Computed values

[DFT (PBEsol)] NaRbK2OI2 (space group No. 107): average electron effective mass = 0.33 m₀
[DFT-LDA] CuVO3 (space group No. 63): volume per atom = 13.3 Å³/atom
[DD-RSH-CAM] CsBi2F7 (space group No. 65), uniaxially strained by +0.75% along [001]: theoretical bandgap = 7.15 eV
[MN12-SX] Zr3S5Te (space group No. 156), +3% uniaxial deformation along [11-20], cell otherwise fixed: theoretical bandgap = 0.00 eV